DFT results

| formula | space group | theory | spectral reflectance R(λ) at 450 nm [%] | spectral reflectance R(λ) at 550 nm [%] | spectral reflectance R(λ) at 633 nm [%] | spectral reflectance R(λ) at 650 nm [%] |
|---|---|---|---|---|---|---|
| La2YNi2 | P4/mbm, tetragonal | DFT-r2SCAN | 60 | 62 | 64 | 64 |